Compound; Case; Functional; Remark; φ_Bn at the interface where P points from the electrode into the film [eV]; φ_Bn at the interface where P points from the film into the electrode [eV]; Schottky barrier for holes Φ_Bp (P away from the contact) [eV]; p-type Schottky barrier with polarisation pointing towards the interface [eV]
a shorted capacitor of polar (Pca21) Hf0.5Zr0.5O2 (111) between Ir(111) electrodes; 6 cation planes thick, ordered alloy, fcc Ir strained to fit the film, abrupt single-domain model, polarization counted from cubic fluorite, with 1 O removed for each outermost cation at its top interface, polarized away from the top interface; HSE06 band edges on the r2SCAN+rVV10 line-up; this method missed its lab check; 2.05; 2.61; 3.69; 3.12